Simulation summary

Task: estimate the r2SCAN+rVV10 result for Cd4Te5Zn (I-4) (temperature: 300).
Answer: lattice contribution to the c-axis thermal conductivity at 300 K from Boltzmann transport theory at the r2SCAN level 3.68 W/m·K

Q: What does r2SCAN+U give for FeVO4 (Cmcm)?
A: The computed band gap is 2.42 eV.
In experiments on FeVO4 (P-1), the optical gap is 2.1 eV.

Task: estimate the HSE06 result for HgSSn (P21/m).
Answer: net magnetization 0.00 μB per atom

Q: What does r2SCAN give for MnCo7 (I4/mmm)?
A: The formation energy per atom is -0.06 eV/atom.

Task: estimate the r2SCAN result for LiO3V (R-3).
Answer: atomic volume 9.7 Å³/atom

Q: What does strained cells' stresses (r2SCAN) give for As2Ba2Zn (Ibam)?
A: The P-wave modulus (AMSET input) is 70 GPa.

Task: estimate the r2SCAN result for LaNb8O14 (Pbam).
Answer: modulus of elasticity in shear 106 GPa and elastic modulus 271 GPa

Task: estimate the r2SCANh result for VO (Pmmn).
Answer: computed band gap 2.89 eV